Calculations on CaPd3As2 in C2/m with DFT-r2SCAN yield a heat of formation of -0.78 eV/atom.